Computed values

TbSnGe [Cmcm] by r²SCAN → density of states at the Fermi level with spin-orbit coupling 0.40 per eV per atom